Computed values

CaZnSi2P4 (space group I-4)
functional: HSE06
atomic volume: 21.3 Å³ per atom

Ag2SbTe3 (space group Immm)
functional: r2SCAN+rVV10
bulk modulus B0: 62 GPa

ScAl3N4 (space group Cm)
functional: r2SCAN+rVV10
atomic volume: 11.3 Å³ per atom

CoGa8Sn7F40 (space group C2)
functional: r²SCAN
bulk modulus B0: 25 GPa